Calculated properties

Ba3InP3 in Pnma, (001) surface, ending in half a plane of Ba over Ba, P, P, P, Ba, In, In, Ba, P, P, P, Ba, 2 Ba and Ba, from the bulk band edges
functional: HSE06
ionization energy: 2.51 eV